Simulation summary

According to HISS, the (11-20) face of CsLi2BiBr6 (#148) (3.5 Å slab) (remark: doubtful: it includes the strain energy of another functional's geometry) has a surface energy γ of 0.20 J m⁻².

According to r2SCAN, the (11-20) face of LaTlSeTe (#160) (6.7 Å slab) has a surface energy γ of 0.59 J m⁻².

At the r2SCAN+rVV10 level, the (100) face of Co4Ni5 (#139) (14.7 Å slab) (remark: doubtful: it includes the strain energy of another functional's geometry) shows a surface energy γ of 2.91 J m⁻².

At the PET-OMat-S (machine-learned potential) level, the (10-10) face of Y3PtIn5 (#189) (19.2 Å slab) shows a surface energy γ of 0.87 J m⁻².

According to MACE-MPA-0 (machine-learned potential), the (010) surface of RbNa5As2 (Immm) (13.4 Å film) has a surface energy γ of 0.22 J m⁻².

According to SevenNet-l3i5 (machine-learned potential), the (001) face of AuAg (#51) (15.0 Å slab) has a surface energy γ of 0.64 J m⁻².

According to HSE06, the (010) face of ordered AgTe0.5S1.5 (#9) (11.4 Å slab) has a surface energy γ of 0.20 J m⁻².

At the r2SCAN+SOC level, the (11-20) surface of V2Ru3Ge2 (R3m) (4.1 Å film) (remark: doubtful: it includes the strain energy of another functional's geometry) shows a surface energy γ of 2.12 J m⁻².

At the HSE06 level, the (001) face of VSnS4 (#14) (9.3 Å slab) (remark: doubtful: it includes the strain energy of another functional's geometry) shows a surface energy γ of 0.16 J m⁻².

At the BLYP level, the (001) face of LaRh4Sn6 (#121) (4.8 Å slab) (remark: doubtful: it includes the strain energy of another functional's geometry) shows a surface energy γ of 0.59 J m⁻².

At the r2SCAN level, the (100) face of YCoSi (#129) (7.8 Å slab) shows a surface energy γ of 1.68 J m⁻².

According to HSE12s, the (010) face of YNiZn3 (#11) (8.0 Å slab) (remark: doubtful: it includes the strain energy of another functional's geometry) has a surface energy γ of 1.22 J m⁻².

According to PET-OMAD-S (machine-learned potential), the (100) face of KSnBr3 (#63) (8.6 Å slab) has a surface energy γ of 0.17 J m⁻².

At the PBEsol level, the (100) face of SrZn2InGa (#107) (6.6 Å slab) shows a surface energy γ of 0.93 J m⁻².

According to r2SCAN, the (001) face of RbInPo (#63) (11.0 Å slab) has a surface energy γ of 0.30 J m⁻².

According to HSE06, the (11-20) face of LiN3 (#166) (6.5 Å slab) has a surface energy γ of 0.08 J m⁻².

At the PBEsol level, the (010) surface of Cu2ZnSiO4 (C2/m) (4.2 Å film) shows a surface energy γ of 1.07 J m⁻².

According to PBEsol, the (101) face of V4MoIr5 (#123) (5.4 Å slab) has a surface energy γ of 3.21 J m⁻².

According to HSE06, the (010) face of Sc4FeBi (#15) (12.4 Å slab) (remark: doubtful: it includes the strain energy of another functional's geometry) has a surface energy γ of 0.60 J m⁻².

According to PBEsol, the (100) surface of V2MoAu (P4/nmm) (9.2 Å film) has a surface energy γ of 2.65 J m⁻².

At the r2SCAN+rVV10 level, the (110) face of LiTiFePt (#216) (8.3 Å slab) (remark: doubtful: it includes the strain energy of another functional's geometry) shows a surface energy γ of 1.64 J m⁻².

At the PBEsol level, the (11-20) face of SrAgP (#194) (8.7 Å slab) shows a surface energy γ of 0.98 J m⁻².

At the HSEsol level, the (100) face of MgTe (#136) (15.5 Å slab) (remark: doubtful: it includes the strain energy of another functional's geometry) shows a surface energy γ of 0.24 J m⁻².

According to BLYP, the (10-10) surface of Sr6AlSb2 (P-62m) (14.9 Å film) (remark: doubtful: it includes the strain energy of another functional's geometry) has a surface energy γ of 0.38 J m⁻².